DFT results

rev-vdW-DF2 predicts that MoO(NH3)Cl3* → MoO(NH2)Cl3* + H* on the Mo/N-terminated β-Mo2N(001) surface has a N-H distance in the transition state (breaking bond) of 1.39 Å, a magnitude of the transition state's imaginary frequency (rigid slab) of 1182 cm-1, a net Bader charge on the adsorbate in the transition state of -1.32 e and a zero-point correction to the forward barrier of -0.17 eV. rev-vdW-DF2 predicts that the reaction N(CH3)2* + N2H4* → HN(CH3)2* + NH2NH* on Mo(111) has a N-H distance in the transition state (breaking bond) of 1.20 Å, a N-H distance in the transition state (forming bond) of 1.44 Å, a magnitude of the transition state's imaginary frequency (rigid slab) of 717 cm-1, a net Bader charge on the adsorbate in the transition state of -0.58 e and a zero-point correction to the forward barrier of -0.10 eV. rev-vdW-DF2 gives the reaction Ti(N(CH3)2)(NH3)(Cp)* → Ti(HN(CH3)2)(NH2)(Cp)* on N/Ti-terminated TiN(100) (remark: further bonds break past the saddle) a N-H distance in the transition state (breaking bond) of 1.33 Å, a N-H distance in the transition state (forming bond) of 1.37 Å, a magnitude of the transition state's imaginary frequency (rigid slab) of 1313 cm-1, a net Bader charge on the adsorbate in the transition state of 0.02 e and a zero-point correction to the forward barrier of -0.12 eV. rev-vdW-DF2 predicts that the reaction CH3NH2* → CH3NH* + H* on Al/Co-terminated CoAl(110) has a N-H distance in the transition state (breaking bond) of 1.38 Å, a magnitude of the transition state's imaginary frequency (rigid slab) of 1046 cm-1, a net Bader charge on the adsorbate in the transition state of -0.38 e and a zero-point correction to the forward barrier of -0.19 eV. rev-vdW-DF2 predicts that the reaction Ta(NH2)Cl* → Ta(NH)Cl* + H* on N-terminated ε-TaN(10-11) has a N-H distance in the transition state (breaking bond) of 1.43 Å, a magnitude of the transition state's imaginary frequency (rigid slab) of 1313 cm-1, a net Bader charge on the adsorbate in the transition state of 0.02 e and a zero-point correction to the forward barrier of -0.20 eV. rev-vdW-DF2 gives the dissociation of adsorbed CH2NH into adsorbed CH2N and H on Co(0001) a N-H distance in the transition state (breaking bond) of 1.41 Å, a magnitude of the transition state's imaginary frequency (rigid slab) of 1061 cm-1, a net Bader charge on the adsorbate in the transition state of -0.56 e and a zero-point correction to the forward barrier of -0.14 eV. rev-vdW-DF2 predicts that the reaction NH3* + F* → NH2* + HF* on W(110) has a N-H distance in the transition state (breaking bond) of 1.53 Å, a H-F distance in the transition state (forming bond) of 1.04 Å, a magnitude of the transition state's imaginary frequency (rigid slab) of 245 cm-1, a net Bader charge on the adsorbate in the transition state of -0.63 e and a zero-point correction to the forward barrier of -0.10 eV. rev-vdW-DF2 gives NH3* → NH2* + H* on Co/Si-terminated CoSi2(110) a N-H distance in the transition state (breaking bond) of 1.35 Å, a magnitude of the transition state's imaginary frequency (rigid slab) of 1204 cm-1, a net Bader charge on the adsorbate in the transition state of -0.38 e and a zero-point correction to the forward barrier of -0.19 eV.